[DFT-r2SCAN] AuInSb (No. 216): DOS near E_F (about ±0.4 eV) = 0.495 states/eV per atom
[DFT-r2SCAN] HfTiCu2Ge4 (No. 99): DOS near E_F (about ±0.4 eV) = 0.391 states/eV per atom
[DFT-HSE06] YbCuAl2 (No. 12), neutral missing Cu atom (site 2 of 2), 36-atom simulation cell: DOS near E_F (about ±0.4 eV) = 0.365 states/eV per atom
[DFT (LDA)] CaMgSn (No. 62), Cd-on-Mg substitution, 12.5% Cd doping (remark: doubtful: the cell isn't fully relaxed): DOS near E_F (about ±0.4 eV) = 0.193 states/eV per atom
[HSE12s] Hf6PdIn2 (No. 189), neutral antisite In on the Hf sublattice (13-fold site), 27-atom simulation cell: DOS near E_F (about ±0.4 eV) = 0.611 states/eV per atom
[DFT-PBEsol] A15 Nb3Sn (No. 223), Ag-on-Nb substitution, substituted fraction x = 1/24: DOS near E_F (about ±0.4 eV) = 0.952 states/eV per atom
[DFT-PBEsol] PdCu4In (No. 216), Mg-on-In substitution, substituted fraction x = 1/4: DOS near E_F (about ±0.4 eV) = 0.367 states/eV per atom
[WC] Hf6GeAs2 (No. 157), neutral antisite Ge on the As sublattice, 27-atom simulation cell: DOS near E_F (about ±0.4 eV) = 0.363 states/eV per atom
[DFT-PBEsol] MnPd7 (No. 225) (remark: not the ground state): DOS near E_F (about ±0.4 eV) = 1.239 states/eV per atom, spin polarization near the Fermi level = -0.89 %, maximum local spin moment = 4.085 μ_B
[HSE12] Au2Cu2Sn (No. 107): DOS near E_F (about ±0.4 eV) = 0.225 states/eV per atom
[r2SCAN+SOC] PtSbTe (P213): DOS near E_F (about ±0.4 eV) = 0.463 states/eV per atom
[PBEsol+SOC] Pt5Cu7 (No. 156): DOS near E_F (about ±0.4 eV) = 0.527 states/eV per atom